crystal; space group; system; theory; remark; result
MnPbBr4; P2/m, No. 10; -; HLE16; doubtful; effective mass of electrons 5.02 m_e
In3Sb2; P-3m1, No. 164; (10-10) facet, 8.5 Å thick; DFT-HSE06; -; theoretical energy gap 0.0 eV
kesterite-type CZTSe; -; Pd_Sn defect, substitution level 1/4; LAK; -; theoretical ε(lowest unoccupied) − ε(highest occupied) 0.000 eV
Si7Ge2Sn5; P1, No. 1; -; vdW-DF-cx; -; theoretical ε(lowest unoccupied) − ε(highest occupied) 0.000 eV
Al3GaN3As; P3m1, No. 156; neutral V_As defect, vs. pure elements, 32 atoms/cell; r2SCAN+SOC; -; defect formation enthalpy ΔH_f -0.3 eV
hafnium monoboride; Cmcm, No. 63; (1 0 0) facet, 10.5 Å thick; BEEF-vdW; -; electron work function 4.0 eV
Co3AgCu2; Pm; -; EAM (force field); -; B_0 131 GPa
TiCo2Al5; I4/mmm; -; DFT-r2SCAN; -; theoretical energy gap 0.0 eV